Computed values

- monoclinic Sc-Mo compound Sc2Mo (#12): r²SCAN, from the Fermi surface mean plasma frequency 2.49 eV
- cubic Mo-Os compound MoOs3 (#221): r²SCAN, from the Fermi surface mean plasma frequency 7.48 eV
- tetragonal Hg-Sn-Bi compound HgSn2Bi2 (#139): r²SCAN+rVV10, from the Fermi surface mean plasma frequency 4.15 eV
- ZrNbC2 (R-3m): r²SCAN, from the Fermi surface mean plasma frequency 5.70 eV
- α-Ta5Si3: r²SCAN, from the Fermi surface mean plasma frequency 2.50 eV
- trigonal ZrAl4C4 (zirconium aluminum carbide) (#164): r²SCAN, from the Fermi surface mean plasma frequency 1.83 eV
- cubic Sc-Ag-Hg compound Sc2AgHg (#225): r²SCAN, from the Fermi surface mean plasma frequency 4.57 eV
- cubic Sc3Ge (scandium germanide) (#221): r²SCAN, from the Fermi surface mean plasma frequency 3.33 eV
- monoclinic Hf5ZrN3 (hafnium zirconium nitride) (#12): r²SCAN, from the Fermi surface mean plasma frequency 3.96 eV
- NiCu3 (Pm-3m): r²SCAN, from the Fermi surface mean plasma frequency 6.24 eV
- cubic AgTe3 (silver telluride) (#229): r²SCAN, from the Fermi surface mean plasma frequency 6.53 eV
- monoclinic Ba5SbTe2I2 (#12): r²SCAN+rVV10, from the Fermi surface mean plasma frequency 2.30 eV
- SrCuSn2 (Cmcm): r²SCAN, from the Fermi surface mean plasma frequency 4.63 eV
- hexagonal Sc-Mg-In compound ScMgIn (#189): r²SCAN+rVV10, from the Fermi surface mean plasma frequency 1.80 eV
- orthorhombic ZrRhGe (zirconium rhodium germanide) (#62): r²SCAN, from the Fermi surface mean plasma frequency 2.94 eV
- TiNiSi-type YPdAl: r²SCAN, from the Fermi surface mean plasma frequency 3.48 eV